gas-phase abstraction Ru(C2H5)Cp(CO)2 + O → Ru(C2H4)Cp(CO)2 + OH
functional: ωB97M-V//ωB97X-D3(BJ)
remark: this method missed its lab check on transition metals' reaction enthalpies
Δ$_r$H(298 K): -46.9 kJ/mol
ΔG$_r$ at 1 bar and 100 °C: -60.1 kJ/mol
ΔG$_r$ at 1 bar and 200 °C: -64.0 kJ/mol
ΔG$_r$ at 1 bar and 300 °C: -68.0 kJ/mol
ΔG$_r$ at 1 bar and 400 °C: -72.2 kJ/mol

the gas-phase protolysis Al(CH3CH(CH3)O)(CH3)2 + CH3OH → Al(CH3O)(CH3)2 + CH3CH(CH3)OH
functional: CCSD(T)//ωB97X-D3(BJ)
Δ$_r$H(298 K): 1.6 kJ/mol

gas-phase ligand exchange via proton transfer GaF$_3$ + CH$_3$C(O)OH → Ga(CH$_3$C(O)O)F$_2$ + HF
functional: ωB97M-V//ωB97X-D3(BJ)
Δ$_r$H(298 K): -60.5 kJ/mol
ΔG$_r$ at 1 bar and 100 °C: -49.2 kJ/mol
ΔG$_r$ at 1 bar and 200 °C: -46.1 kJ/mol
ΔG$_r$ at 1 bar and 300 °C: -43.2 kJ/mol
ΔG$_r$ at 1 bar and 400 °C: -40.3 kJ/mol

gas-phase reaction Hf(CH3O)3Cp + SiH(OSiH3)3 → HfH(CH3O)3 + Si(OSiH3)3(cyclo[CHCHCHCHCH]), second reactant: a molecular model of a hydride; surface modeled: silica
functional: PBE0-D3(BJ)//ωB97X-D3(BJ)
remark: not checked against measurements
Δ$_r$H(298 K): 128.9 kJ/mol

the gas-phase protolysis SiH2Cl2 + CH3C(O)OH → SiH2ClOC(CH3)(O) + HCl
functional: ωB97M-V//ωB97X-D3(BJ)
Δ$_r$H(298 K): 0.4 kJ/mol
ΔG$_r$ at 1 bar and 100 °C: 8.4 kJ/mol
ΔG$_r$ at 1 bar and 200 °C: 10.7 kJ/mol
ΔG$_r$ at 1 bar and 300 °C: 12.8 kJ/mol
ΔG$_r$ at 1 bar and 400 °C: 14.8 kJ/mol

VCl$_4$ + Si$_2$Cl$_6$ → V(SiCl$_3$)Cl$_3$ + SiCl$_4$ (silylation, gas phase)
functional: CCSD(T)//ωB97X-D3(BJ)
remark: not checked against measurements
Δ$_r$H(298 K): 11.7 kJ/mol

the gas-phase protolysis Ru(dmpd)2 + CH3OH → Ru(CH3O)(dmpd) + Hdmpd, Hdmpd: 2,4-dimethyl-1,3-pentadiene, dmpd: 2,4-dimethylpentadienyl
functional: PW6B95-D3(BJ)//ωB97X-D3(BJ)
remark: the same calculation in ωB97M-V missed its lab check on transition metals' reaction enthalpies
Δ$_r$H(298 K): 134.1 kJ/mol

gas-phase ligand-exchange reaction NbBr$_5$ + SiCl$_4$ → NbBr$_4$Cl + SiBrCl$_3$
functional: ωB97M-V//ωB97X-D3(BJ)
remark: not checked against measurements
Δ$_r$H(298 K): 5.8 kJ/mol
ΔG$_r$ at 1 bar and 100 °C: -1.3 kJ/mol
ΔG$_r$ at 1 bar and 200 °C: -3.3 kJ/mol
ΔG$_r$ at 1 bar and 300 °C: -5.4 kJ/mol
ΔG$_r$ at 1 bar and 400 °C: -7.5 kJ/mol

W(CH$_3$)$_6$ + HCOOH → W(HCOO)(CH$_3$)$_5$ + CH$_4$ (gas-phase protonolysis)
functional: ωB97M-V//ωB97X-D3(BJ)
remark: this method missed its lab check on transition metals' reaction enthalpies
Δ$_r$H(298 K): -154.6 kJ/mol
ΔG$_r$ at 1 bar and 100 °C: -136.7 kJ/mol
ΔG$_r$ at 1 bar and 200 °C: -132.1 kJ/mol
ΔG$_r$ at 1 bar and 300 °C: -127.5 kJ/mol
ΔG$_r$ at 1 bar and 400 °C: -122.9 kJ/mol

gas-phase reaction HfCp2Cl2 + Si(NH2)4 → Hf(NHSi(NH2)3)Cp2Cl + HCl, second reactant: a molecular model of an amino group; surface modeled: silicon nitride
functional: PW6B95-D3(BJ)//ωB97X-D3(BJ)
remark: not checked against measurements
Δ$_r$H(298 K): 81.2 kJ/mol

TaI$_5$ + SiHCl$_3$ → Ta(SiCl$_3$)I$_4$ + HI (silylation, gas phase)
functional: PW6B95-D3(BJ)//ωB97X-D3(BJ)
remark: not checked against measurements; an atom bridges the metal and another atom in the product
Δ$_r$H(298 K): 91.2 kJ/mol

exchange reaction InF3(g) + TiCl4(g) → InClF2(g) + TiCl3F(g)
functional: r2SCAN-D4//ωB97X-D3(BJ)
remark: not checked against measurements
Δ$_r$H(298 K): -84.5 kJ/mol